Calculations on AcNi2As2 in Pnma with r2SCAN yield a G of 51 GPa and a Young's modulus of 132 GPa.

Calculations on Pb2AlNbO6 in Fm-3m with r2SCAN yield a G of 98 GPa and a Young's modulus of 251 GPa.

With r2SCAN, we obtain for Rb3ScTeO6 in R-3c a G of 29 GPa and a Young's modulus of 74 GPa.

With r2SCAN, we obtain for Ta36AuSi17C18 in R3m a G of 116 GPa and a Young's modulus of 299 GPa.

Calculations on YMgO in Cmce with r2SCAN yield a G of 22 GPa and a Young's modulus of 59 GPa.

Calculations on TaRu3 in Pm-3m with r2SCAN yield a G of 137 GPa and a Young's modulus of 358 GPa.

Calculations on BaZrN2 in P4/nmm with r2SCAN yield a G of 42 GPa and a Young's modulus of 113 GPa.

With r2SCAN+U, we obtain for Y11W12SbO48 in Cm a G of 82 GPa and a Young's modulus of 215 GPa.

Calculations on Ba2Pd3Ag8Cd6 in R-3m with r2SCAN yield a G of 23 GPa and a Young's modulus of 61 GPa.

Calculations on Ho2Si2O7 in P21/c with r2SCAN yield a G of 61 GPa and a Young's modulus of 157 GPa.

Calculations on LiTi5O4 in P63/mmc with r2SCAN+rVV10 yield a G of 123 GPa and a Young's modulus of 301 GPa.

Calculations on MgBeF4 in Cmcm with r2SCAN+rVV10 yield a G of 42 GPa and a Young's modulus of 102 GPa.

With r2SCAN, we obtain for SrAlGeH in P3m1 a G of 44 GPa and a Young's modulus of 103 GPa.

With r2SCAN, we obtain for BeGa2SnP4 in I-4 a G of 56 GPa and a Young's modulus of 137 GPa.

With r2SCAN+U, we obtain for GdAg7Mn7InF48 in P1 a G of 14 GPa and a Young's modulus of 37 GPa.

With r2SCAN, we obtain for Si16BC14N in I-42m a G of 195 GPa and a Young's modulus of 452 GPa.